PBEsol gives NbMnCoTl (F-43m) (remark: not the ground state) a magnetic moment per atom of 0.61 Bohr magnetons per atom.
PBE predicts that MnFe2Ni2 (P4/mmm) (-0.75% uniaxial strain along [001]) (remark: doubtful) has a magnetic moment per atom of 1.19 Bohr magnetons per atom.
PBEsol predicts that monoclinic CaTiCd4Sb4 (No. 10) (+1.2% uniaxial strain along [010]) has a magnetic moment per atom of 0.17 Bohr magnetons per atom.
PBEsol+U gives trirutile iron(II) tantalate (spins alternating (001) planes) a magnetic moment per atom of 0.00 Bohr magnetons per atom.